Q: What does RPBE give for interfacial diffusion of S along the Ti-terminated Rh(111)–TiN(111) coincidence boundary (16:13 surface unit cells, twist angle 13.9°, in-plane strain in TiN of -0.4% and -0.4%) (remark: the same calculation in r2SCAN missed its lab check; an idealized interface)?
A: The E_segr vs the solute in its ground-state site in bulk Rh (<0 = bound) is -0.66 eV.